Calculated properties

crystal  case  functional  remark  result
Ru(0001), with a quarter layer of O in hcp hollows (2×2)  surface Ru atom (bonded to 9 Ru, and to Cl of the adsorbate; 1.2 Å below the adsorbate-free surface's top heavy atom) beside intact adsorbed SiH2Cl2, coverage 0.99 per nm²  r²SCAN ΔSCF on r²SCAN+rVV10 geometries  its lab check passed, but had no case like this; at best metastable, as a reacted form is lower  Fermi-referenced Ru 3d5/2 XPS binding energy calibrated to a single measured peak 279.59 eV; ΔEB(Ru 3d5/2) relative to the substrate line -0.40 eV; initial-state term of ΔEB(Ru 3d5/2) relative to the substrate line -0.37 eV; final-state contribution to the Ru 3d5/2 core-level shift relative to the substrate peak -0.03 eV
bare RuAl (110) substrate  surface Ru atom (bonded to 6 Al and 4 Ru, and to Cl of the adsorbate; level with the adsorbate-free surface's top heavy atom; one of 3 alike) beside reacted WCl5 (split into Cl3W (on Al and Ru) and 2 × Cl (on Al and Ru)), θ = 1.00 nm⁻²  RPBE ΔSCF on r²SCAN+rVV10 geometries  its lab check passed, but had no case like this; its calibration, in a metal, may not carry over; other products may be lower  Fermi-referenced Ru 3d5/2 XPS binding energy calibrated to a single measured peak 278.68 eV